DFT results

formula  symmetry  theory  remark  ΔE$_f$ [eV per atom]  observed
SbAgSn$_2$Bi$_2$  P-6m2  SCAN  doubtful: it includes the strain energy of another functional's geometry  0.24  -
magnesium cadmium sulfide MgCdS$_2$  R-3m  PBE+D3(BJ)  -  -1.11  -
cadmium zinc tin oxide CdZnSn$_4$O$_{10}$  Amm2  LAK  doubtful: it includes the strain energy of another functional's geometry  -1.85  -
beta-quartz GeO$_2$  -  LAK  doubtful: it includes the strain energy of another functional's geometry  -1.71  GeO2 (amorphous): formation enthalpy -128.3 kcal/mol (298 K, glass)
Co4SO7  I-4m2  PBE+U  -  -1.07  -
MgBe$_4$Au$_3$ intermetallic  R3  r²SCAN  -  -0.11  -
lutetium indium gallium oxide Lu$_2$InGaO$_6$  P-3m1  MACE-MPA-0+D3(BJ) (machine-learned potential)  -  -2.66  -
CuAl2-type NiTa$_2$  I4/mcm  AM05  doubtful: it includes the strain energy of another functional's geometry  -0.25  -
H$_2$NbBiO$_6$  R-3  PBEsol  -  -1.38  -
Th$_2$N$_2$Te  I4/mmm  PBEsol  -  -1.88  -
ScYAl2N4  P2/m  PBE  doubtful: it includes the strain energy of another functional's geometry  -1.31  -
indium gallium aluminum nitride In$_2$Ga$_5$AlN$_8$  P3m1  PW91  doubtful: it includes the strain energy of another functional's geometry  -0.37  -
molybdenum nitride MoN  P6$_3$/mmc  PBEsol  -  -0.63  MoN (phase not stated): formation enthalpy -17 kcal/mol
cesium gold lutetium iodide Cs$_2$AuLuI$_6$  P4/mmm  r²SCAN  -  -1.43  -
bismuth niobium bromide BiNbBr$_8$  C2/m  PBE+D3(BJ)  -  -0.97  -
magnesium chromium oxide MgCr$_4$O$_8$  F-43m  LDA  doubtful: it includes the strain energy of another functional's geometry  -2.25  -